Relaxed structures from a DFT study of La on Zr's site next to Si on Zr's site in ZrO2 (P21/c)

They can include metastable forms and reference structures, such as a clean host or a free molecule. Learned potentials proposed many of the starting structures, and made any amorphous part.

A periodic cell (LaO96SiZr46, charge -1), relaxed in HSE06:
144
Lattice="-4.2653 -10.3944 -5.2491 4.2653 -10.3944 5.2491 -11.1837 5.1972 5.2491" pbc="T T T"
Zr -3.352 -10.224 -3.754
O -4.965 -9.1 -2.865
O -4.653 -6.377 -2.63
O -4.472 -11.726 -2.51
O -2.536 -9.678 -1.905
O -7.735 -9.472 -1.871
O -2.529 -14.631 -1.85
O -2.63 -4.41 -1.728
Zr -6.018 -10.575 -1.535
Zr -6.115 -5.381 -1.521
La -3.606 -7.853 -1.207
Zr -3.777 -13.213 -1.108
Zr -8.951 -8.016 -1.12
O -2.095 -17.269 -0.798
O -7.24 -12.07 -0.792
O -2.068 -12.119 -0.784
O -12.4 -6.913 -0.829
O -7.266 -6.882 -0.783
O -0.256 -19.521 -0.191
O -10.513 -9.139 -0.151
O -1.62 -7 -0.19
O -0.201 -14.354 -0.1
O -5.365 -14.315 -0.107
O -5.421 -9.168 -0.062
O -10.54 -3.925 -0.131
O -5.394 -3.882 -0.128
O -0.276 -3.893 -0.083
O -4.905 -11.672 0.12
O -10.068 -6.459 0.106
O -4.995 -6.352 0.166
O -3.033 -13.898 0.789
O -8.198 -8.695 0.774
O -13.356 -3.536 0.763
O -8.19 -3.505 0.769
O -3.05 -3.524 0.794
O -3.078 -8.663 0.997
Zr -1.381 -17.961 1.072
Zr -6.49 -12.766 1.084
Zr -1.342 -12.747 1.1
Zr -11.618 -7.608 1.073
Zr -6.478 -7.587 1.096
Zr -11.662 -2.402 1.118
Zr -6.483 -2.382 1.1
Zr -1.34 -2.381 1.117
Si -1.847 -7.654 1.323
Zr 0.874 -10.117 1.439
Zr -4.272 -15.354 1.527
Zr -9.379 -10.177 1.521
Zr -4.32 -10.195 1.547
Zr -9.383 -4.986 1.52
Zr 0.914 -5.001 1.523
Zr -4.231 0.234 1.482
Zr 0.901 -15.401 1.579
Zr -4.269 -4.963 1.552
O -2.664 -16.524 1.847
O -2.575 -11.274 1.835
O -12.796 -6.146 1.758
O -7.69 -6.116 1.848
O -7.684 -0.885 1.802
O -2.558 -0.901 1.824
O -7.691 -11.31 1.869
O -2.553 -6.315 1.995
O -0.822 -8.629 2.238
O -13.009 -1.167 2.161
O -5.842 -14.239 2.511
O -0.624 -14.175 2.512
O -10.943 -9.075 2.5
O -5.855 -9.051 2.543
O -10.946 -3.879 2.453
O -5.802 -3.876 2.491
O -0.684 -3.826 2.522
O -5.799 1.327 2.462
O -10.472 -11.731 2.745
O -5.369 -11.718 2.747
O -0.249 -11.608 2.737
O -10.461 -6.574 2.732
O -10.529 -1.348 2.668
O -5.352 -1.345 2.729
O -5.391 -16.92 2.754
O -5.363 -6.53 2.772
O -0.082 -6.304 2.883
O 1.533 -9.46 3.341
O -8.637 -14.664 3.395
O -3.51 -14.652 3.4
O -8.623 -9.491 3.414
O -8.606 -4.303 3.386
O -3.456 -4.294 3.385
O -8.629 0.885 3.404
O -3.555 -9.531 3.472
Zr -6.947 -15.811 3.726
Zr -12.055 -10.599 3.716
Zr -6.941 -10.603 3.748
Zr -1.853 -10.63 3.739
Zr -12.023 -5.472 3.68
Zr -6.948 -5.43 3.731
Zr -6.917 -0.231 3.703
Zr -1.739 -5.407 3.766
Zr -11.96 -0.257 3.839
Zr 0.459 -13.208 4.149
Zr 0.435 -7.915 4.088
Zr -4.668 -2.813 4.14
Zr -9.864 -13.21 4.151
Zr -4.73 -13.202 4.159
Zr -9.837 -8.04 4.173
Zr -4.699 -8.001 4.18
Zr -9.827 -2.799 4.157
Zr -9.843 2.37 4.166
O 2.136 -12.079 4.442
O -7.998 -1.784 4.388
O -2.999 -12.095 4.464
O -8.136 -6.917 4.491
O -3.012 -6.872 4.515
O -8.187 -12.022 4.559
O -1.121 -9.109 5.025
O -11.233 -4.086 5
O -6.219 -3.947 5.113
O -6.271 -9.131 5.168
O -10.484 -1.043 5.175
O -10.938 -11.678 5.37
O -5.815 -11.665 5.36
O -0.668 -11.653 5.365
O -10.92 -6.544 5.392
O -5.818 -6.472 5.398
O -0.687 -6.456 5.395
O -5.746 -1.258 5.369
O -10.979 3.926 5.351
O 1.188 -8.678 5.978
O -9.032 -3.473 6.025
O -3.909 -3.506 6.015
O -9.072 1.709 6.012
O -9.029 -8.775 6.079
O -3.944 -8.682 6.063
Zr -7.343 -2.364 6.328
Zr -7.382 -7.576 6.376
Zr -2.243 -7.568 6.355
Zr -5.133 -10.181 6.782
Zr -5.137 -4.969 6.769
O -8.61 -6.063 7.049
O -3.443 -6.088 7.094
O -8.509 -0.879 7.08
O -6.713 -3.863 7.727
O -6.719 -9.094 7.803
O -6.292 -6.532 8.003
Zr -7.876 -5.394 8.939

A periodic cell (LaO96SiZr46, charge -1), relaxed in DD-r2SCAN (20.6% exact exchange):
144
Lattice="-4.2734 -10.3983 -5.2344 4.2734 -10.3983 5.2344 -11.1317 5.1992 5.2344" pbc="T T T"
Zr -3.364 -10.233 -3.741
O -4.976 -9.103 -2.848
O -4.656 -6.385 -2.625
O -4.469 -11.736 -2.509
O -2.57 -9.718 -1.865
O -2.552 -14.661 -1.816
O -7.743 -9.497 -1.845
O -2.653 -4.435 -1.696
Zr -6.009 -10.57 -1.53
Zr -6.106 -5.378 -1.513
La -3.587 -7.846 -1.209
Zr -3.781 -13.211 -1.1
Zr -8.937 -8.013 -1.113
O -2.082 -17.302 -0.816
O -2.049 -12.156 -0.801
O -7.214 -12.093 -0.805
O -12.355 -6.939 -0.845
O -7.237 -6.907 -0.799
O -0.27 -19.529 -0.18
O -1.597 -7.022 -0.183
O -0.215 -14.36 -0.087
O -5.365 -14.322 -0.097
O -5.414 -9.169 -0.058
O -10.497 -9.143 -0.14
O -10.524 -3.926 -0.119
O -5.393 -3.884 -0.118
O -0.287 -3.894 -0.074
O -4.889 -11.672 0.114
O -10.037 -6.457 0.103
O -4.979 -6.35 0.162
O -3.05 -13.873 0.816
O -8.192 -8.676 0.793
O -13.341 -3.513 0.79
O -8.188 -3.478 0.793
O -3.058 -3.504 0.813
O -3.093 -8.633 1.021
Zr -1.381 -17.974 1.073
Zr -6.473 -12.774 1.083
Zr -1.339 -12.759 1.1
Zr -11.584 -7.612 1.074
Zr -6.457 -7.593 1.092
Zr -11.628 -2.406 1.119
Zr -6.466 -2.386 1.1
Zr -1.338 -2.386 1.118
Si -1.843 -7.653 1.33
Zr 0.867 -10.128 1.441
Zr -4.265 -15.364 1.527
Zr -9.355 -10.184 1.519
Zr -4.304 -10.199 1.54
Zr -9.358 -4.99 1.521
Zr 0.915 -5.002 1.524
Zr -4.224 0.229 1.482
Zr 0.896 -15.412 1.579
Zr -4.258 -4.97 1.551
O -12.736 -6.113 1.732
O -2.64 -16.504 1.821
O -7.654 -11.292 1.848
O -2.544 -11.245 1.805
O -7.651 -6.092 1.825
O -7.643 -0.858 1.779
O -2.535 -0.879 1.801
O -2.531 -6.297 1.977
O -0.836 -8.636 2.249
O -12.967 -1.162 2.159
O -5.833 -14.24 2.514
O -0.629 -14.186 2.515
O -10.916 -9.073 2.504
O -5.84 -9.051 2.541
O -10.922 -3.876 2.461
O -5.789 -3.874 2.494
O -0.686 -3.828 2.525
O -5.788 1.33 2.467
O -5.363 -16.927 2.743
O -10.43 -11.738 2.735
O -5.341 -11.723 2.735
O -0.236 -11.623 2.727
O -10.42 -6.576 2.723
O -10.49 -1.348 2.662
O -5.326 -1.345 2.717
O -5.337 -6.534 2.761
O -0.074 -6.315 2.865
O -8.622 -14.691 3.412
O -3.515 -14.685 3.418
O -8.607 -9.515 3.424
O 1.518 -9.486 3.354
O -8.594 -4.325 3.401
O -3.454 -4.313 3.398
O -8.614 0.865 3.416
O -3.555 -9.558 3.485
Zr -6.917 -15.81 3.72
Zr -12.011 -10.599 3.711
Zr -6.91 -10.601 3.739
Zr -1.836 -10.624 3.727
Zr -11.98 -5.47 3.677
Zr -6.92 -5.425 3.724
Zr -6.891 -0.226 3.697
Zr -1.726 -5.405 3.758
Zr -11.918 -0.25 3.836
Zr -9.828 -13.21 4.144
Zr 0.464 -13.208 4.141
Zr 0.44 -7.914 4.079
Zr -4.647 -2.806 4.131
Zr -4.706 -13.2 4.15
Zr -9.801 -8.038 4.164
Zr -4.678 -7.998 4.169
Zr -9.796 -2.794 4.154
Zr -9.806 2.38 4.155
O -2.96 -12.12 4.429
O 2.157 -12.106 4.413
O -7.953 -1.807 4.358
O -8.14 -12.043 4.535
O -8.086 -6.941 4.463
O -2.977 -6.897 4.487
O -1.115 -9.114 5.024
O -11.198 -4.092 5.002
O -6.197 -3.949 5.109
O -6.247 -9.135 5.16
O -10.427 -1.032 5.161
O -5.777 -11.664 5.344
O -0.643 -11.655 5.345
O -5.712 -1.254 5.349
O -10.927 3.932 5.332
O -10.887 -11.679 5.354
O -10.867 -6.546 5.375
O -5.78 -6.47 5.379
O -0.664 -6.456 5.376
O 1.183 -8.659 5.983
O -3.899 -3.483 6.021
O -9.01 -3.449 6.034
O -9.047 1.741 6.021
O -8.999 -8.762 6.083
O -3.937 -8.658 6.071
Zr -2.217 -7.576 6.341
Zr -7.305 -2.369 6.312
Zr -7.34 -7.583 6.36
Zr -5.099 -10.187 6.765
Zr -5.104 -4.974 6.754
O -8.549 -6.045 7.013
O -8.442 -0.851 7.044
O -3.393 -6.063 7.057
O -6.679 -3.862 7.715
O -6.685 -9.095 7.788
O -6.241 -6.534 7.978
Zr -7.826 -5.389 8.917

A periodic cell (LaO96SiZr46, charge -1), relaxed in r2SCAN:
144
Lattice="-4.2817 -10.4501 -5.2588 4.2817 -10.4501 5.2588 -11.1779 5.2251 5.2588" pbc="T T T"
Zr -3.374 -10.279 -3.761
O -4.994 -9.147 -2.862
O -4.666 -6.418 -2.635
O -4.478 -11.795 -2.519
O -2.578 -9.766 -1.87
O -2.558 -14.737 -1.818
O -7.769 -9.549 -1.848
O -2.661 -4.459 -1.699
Zr -6.027 -10.628 -1.535
Zr -6.125 -5.408 -1.518
La -3.606 -7.891 -1.214
Zr -3.794 -13.282 -1.107
Zr -8.969 -8.059 -1.121
O -12.397 -6.978 -0.855
O -2.087 -17.392 -0.825
O -7.238 -12.157 -0.814
O -2.056 -12.218 -0.809
O -7.26 -6.947 -0.808
O -0.274 -19.628 -0.181
O -1.606 -7.061 -0.191
O -5.388 -14.393 -0.099
O -0.219 -14.432 -0.089
O -10.538 -9.189 -0.141
O -5.438 -9.216 -0.06
O -10.564 -3.947 -0.12
O -5.415 -3.905 -0.119
O -0.291 -3.916 -0.075
O -4.903 -11.729 0.116
O -10.069 -6.489 0.105
O -4.993 -6.383 0.163
O -3.063 -13.938 0.826
O -8.222 -8.715 0.802
O -13.39 -3.526 0.799
O -8.218 -3.492 0.801
O -3.069 -3.519 0.822
O -3.109 -8.673 1.028
Zr -1.385 -18.059 1.079
Zr -6.495 -12.833 1.09
Zr -1.343 -12.817 1.107
Zr -11.624 -7.645 1.081
Zr -6.48 -7.627 1.101
Zr -11.669 -2.413 1.126
Zr -6.488 -2.394 1.108
Zr -1.341 -2.393 1.125
Si -1.852 -7.687 1.334
Zr 0.868 -10.175 1.448
Zr -4.284 -15.435 1.532
Zr -9.393 -10.23 1.524
Zr -4.325 -10.246 1.546
Zr -9.395 -5.01 1.526
Zr 0.914 -5.023 1.529
Zr -4.243 0.234 1.486
Zr 0.895 -15.484 1.584
Zr -4.275 -4.99 1.556
O -12.784 -6.138 1.734
O -2.651 -16.582 1.823
O -2.554 -11.296 1.81
O -7.681 -6.12 1.828
O -7.672 -0.86 1.783
O -2.546 -0.88 1.804
O -7.682 -11.343 1.85
O -2.54 -6.323 1.981
O -13.013 -1.16 2.16
O -0.838 -8.674 2.257
O -5.861 -14.309 2.525
O -0.638 -14.256 2.524
O -10.961 -9.117 2.515
O -10.967 -3.893 2.472
O -5.816 -3.894 2.503
O -0.695 -3.846 2.536
O -5.815 1.337 2.477
O -5.868 -9.096 2.552
O -10.467 -11.797 2.749
O -5.36 -11.782 2.749
O -0.237 -11.683 2.741
O -10.457 -6.609 2.736
O -10.526 -1.355 2.677
O -5.344 -1.353 2.731
O -5.382 -17.012 2.757
O -5.357 -6.568 2.774
O -0.073 -6.344 2.88
O -8.658 -14.769 3.433
O -3.533 -14.761 3.44
O -8.643 -9.566 3.446
O 1.52 -9.537 3.375
O -8.629 -4.349 3.422
O -3.471 -4.338 3.419
O -8.649 0.865 3.438
O -3.572 -9.608 3.506
Zr -6.944 -15.894 3.739
Zr -12.055 -10.656 3.731
Zr -1.846 -10.683 3.746
Zr -12.027 -5.501 3.695
Zr -6.947 -5.457 3.743
Zr -6.917 -0.232 3.717
Zr -6.938 -10.658 3.758
Zr -1.734 -5.437 3.777
Zr -11.964 -0.255 3.855
Zr 0.435 -7.957 4.095
Zr -4.67 -2.826 4.148
Zr -9.87 -13.281 4.16
Zr -4.732 -13.27 4.168
Zr 0.46 -13.278 4.158
Zr -9.844 -8.081 4.181
Zr -4.701 -8.043 4.187
Zr -9.838 -2.812 4.171
Zr -9.847 2.386 4.173
O -2.976 -12.185 4.446
O 2.16 -12.17 4.428
O -7.989 -1.817 4.376
O -8.171 -12.11 4.548
O -8.12 -6.978 4.479
O -2.992 -6.937 4.502
O -1.127 -9.161 5.046
O -11.25 -4.111 5.025
O -6.229 -3.97 5.13
O -6.279 -9.181 5.183
O -10.471 -1.041 5.19
O -10.928 -11.736 5.38
O -5.801 -11.722 5.371
O -0.649 -11.714 5.371
O -10.908 -6.577 5.401
O -5.803 -6.502 5.405
O -0.669 -6.488 5.403
O -5.737 -1.26 5.375
O -10.969 3.951 5.358
O 1.178 -8.698 6.016
O -9.039 -8.801 6.117
O -3.959 -8.698 6.105
O -9.05 -3.463 6.066
O -3.922 -3.496 6.055
O -9.087 1.752 6.054
Zr -7.337 -2.376 6.344
Zr -7.373 -7.616 6.392
Zr -2.231 -7.61 6.373
Zr -5.127 -10.234 6.796
Zr -5.133 -4.995 6.783
O -8.587 -6.071 7.04
O -3.413 -6.09 7.084
O -8.481 -0.852 7.073
O -6.716 -3.88 7.749
O -6.721 -9.14 7.824
O -6.27 -6.567 8.017
Zr -7.863 -5.421 8.961
